Relaxed structures from a DFT study of the reaction SiH2I2* → SiHI2* + H* on Si-terminated IrSi(011) (axes b < a < c) precovered with 8.9 Cl per nm²

They can include metastable forms and reference structures, such as a clean host or a free molecule. Learned potentials proposed many of the starting structures, and made any amorphous part.

A slab (Cl14Ir48Si48), relaxed in rev-vdW-DF2 with the first 48 atoms held:
110
Lattice="13.176 0 0 -5.5698 11.9409 0 0 0 25" pbc="T T F"
Si 6.923 2.416 6
Si -0.296 2.818 6
Si 2.237 5.401 6
Si 8.194 5.803 6
Si -2.449 8.386 6
Si 3.507 8.788 6
Si 6.04 11.371 6
Si -1.179 11.774 6
Ir 0.398 0.6 6.788
Ir 4.62 2.107 6.788
Ir 8.888 3.585 6.788
Ir -0.066 5.092 6.788
Ir 4.201 6.571 6.788
Ir 8.423 8.078 6.788
Ir -0.485 9.556 6.788
Ir 3.737 11.063 6.788
Ir 6.696 0.194 7.05
Ir 10.963 1.672 7.05
Ir 2.009 3.179 7.05
Ir 6.277 4.657 7.05
Ir -2.677 6.164 7.05
Ir 1.59 7.643 7.05
Ir 5.812 9.15 7.05
Ir -3.096 10.628 7.05
Si 2.703 0.961 7.837
Si 8.66 1.364 7.837
Si 11.193 3.947 7.837
Si 3.973 4.349 7.837
Si 6.506 6.932 7.837
Si -0.713 7.334 7.837
Si 1.82 9.917 7.837
Si 7.777 10.319 7.837
Si 12.434 0.724 8.916
Si 5.215 1.126 8.916
Si 7.747 3.709 8.916
Si 0.528 4.111 8.916
Si 3.061 6.694 8.916
Si 9.018 7.096 8.916
Si -1.625 9.68 8.916
Si 4.331 10.082 8.916
Ir 10.131 0.415 9.704
Ir 1.222 1.894 9.704
Ir 5.444 3.401 9.704
Ir 9.712 4.879 9.704
Ir 0.758 6.386 9.704
Ir 5.025 7.864 9.704
Ir -3.929 9.371 9.704
Ir 0.339 10.849 9.704
Ir 7.524 1.513 9.881
Ir 7.118 5.961 9.881
Ir -2.268 11.93 9.948
Ir -1.366 2.997 9.985
Ir 2.836 4.504 9.986
Ir -1.838 7.491 9.997
Ir 2.447 8.957 9.995
Ir 6.648 10.46 9.962
Si 3.498 2.293 10.74
Si 9.512 2.645 10.741
Si 4.841 5.632 10.733
Si 2.629 11.256 10.706
Si -1.187 5.282 10.781
Si 7.313 8.228 10.767
Si 0.173 8.627 10.756
Si -4.551 11.617 10.762
Si 0.155 2.112 11.839
Si 1.385 5.492 11.845
Si 3.937 8.016 11.839
Si -3.322 8.45 11.827
Si 5.198 11.441 11.822
Si 6.095 2.484 11.896
Si 8.613 5.062 11.859
Si -0.763 11.047 11.857
Ir 6.815 0.255 12.439
Ir 6.306 4.798 12.47
Ir 11.016 1.763 12.587
Ir -2.627 6.25 12.614
Ir 1.632 7.745 12.638
Ir 5.875 9.236 12.566
Ir -3.06 10.729 12.559
Ir 4.158 1.312 12.712
Ir 8.372 2.83 12.74
Ir 2.1 3.287 12.654
Ir -0.543 4.343 12.84
Ir 3.731 5.815 12.842
Ir -1.017 8.789 12.765
Ir 3.264 10.275 12.777
Ir 7.529 11.816 12.836
Ir 7.951 7.34 12.857
Si 8.9 0.629 13.627
Si 1.935 0.961 13.647
Si 4.458 3.568 13.616
Si 0.975 10.018 13.616
Si 10.345 3.915 13.662
Si -0.4 6.626 13.689
Si 5.761 6.82 13.717
Si 8.067 9.613 13.694
Cl 11.818 0.812 14.711
Cl 0.869 3.642 14.747
Cl 9.321 6.593 14.738
Cl 2.499 6.77 14.729
Cl 4.622 9.563 14.68
Cl -2.237 9.747 14.675
Cl 4.759 3.38 15.649
Cl 2.151 0.849 15.7
Cl 8.713 0.767 15.677
Cl 10.392 3.803 15.728
Cl 0.901 10.108 15.677
Cl -0.527 6.686 15.752
Cl 5.814 6.75 15.78
Cl 7.932 9.657 15.759
